DFT results

At the PBEsol level, a thin (111)-oriented layer of Mn3Sb (with a thickness of about 9 Å) shows a density of states within about 0.2 eV of the Fermi energy of 1.044 states/eV per atom, a spin polarization near the Fermi level of -14.01 % and a maximum site-projected spin moment of 2.495 μB.

At the HSE06 level, a thin (110)-oriented layer of Pd2AgGa (thickness ≈ 8 Å, Cu substituted for the outermost Ag) (remark: doubtful) shows a density of states within about 0.2 eV of the Fermi energy of 0.223 states/eV per atom.

According to PBEsol, the (110) face of CrAl (space group Imma) (11.0 Å thick film) (remark: doubtful) has a density of states within about 0.2 eV of the Fermi energy of 0.801 states/eV per atom, a spin polarization near the Fermi level of 1.46 % and a maximum site-projected spin moment of 2.203 μB.

According to PBEsol, the (010) surface of Cu7Zn2Ga2 (space group Imm2) (16.2 Å film) has a density of states within about 0.2 eV of the Fermi energy of 0.291 states/eV per atom.

At the r2SCAN level, a thin (100)-oriented layer of MgPtIn (with a thickness of about 14 Å) shows a density of states within about 0.2 eV of the Fermi energy of 0.253 states/eV per atom.

According to r2SCAN, the (110) face of V3CoNi2 (space group P4/mmm) (8.9 Å thick film) has a density of states within about 0.2 eV of the Fermi energy of 1.074 states/eV per atom.

At the r2SCAN level, PoSe3 (space group Im-3m) shows a density of states within about 0.2 eV of the Fermi energy of 0.562 states/eV per atom and an average band velocity magnitude at EF of 13.08 10⁵ m/s.

According to HISS, the (10-10) face of Ca3NiAl3Si2 (space group P-62m) (5.9 Å thick film) has a density of states within about 0.2 eV of the Fermi energy of 0.691 states/eV per atom.